Q: What does SCAN give for Re2B in I4/mcm, tetragonal?
A: The density of states within about 0.2 eV of the Fermi level is 0.389 states/eV per atom.

Q: What does LDA give for a sheet of HfSn3S8 (+2% biaxial strain in its plane)?
A: The ionization potential is 6.85 eV.